Calculated properties

crystal	system	functional	remark	result
bare RuAl(110)	surface Ru atom (bonded to H, 6 Al and 4 Ru; 0.1 Å above the adsorbate-free surface's top heavy atom) beside intact adsorbed SiMe4, coverage 1.00 per nm²	r²SCAN+rVV10	-	bond length d(Ru-H) 2.06 Å; length of the shortest ruthenium–aluminum bond 2.58 Å; largest bond length d(Ru–Al) 2.61 Å; shortest Ru–Ru bond 2.97 Å; maximum Ru–Ru bond length 3.03 Å
bare Ru(0001)	surface Ru atom (bonded to H and 9 Ru, and to C of the adsorbate; level with the adsorbate-free surface's top heavy atom; one of 3 alike) beside reacted GaEt3 (split into C2H5Ga (on Ru) and 2 × C2H5 (on Ru)), coverage 0.99 per nm²	r²SCAN+rVV10	other products may be lower	bond length d(Ru-H) 1.94 Å; shortest Ru–Ru bond 2.58 Å; maximum Ru–Ru bond length 2.74 Å; interatomic distance of the Ru-C bond (substrate to adsorbate) 2.36 Å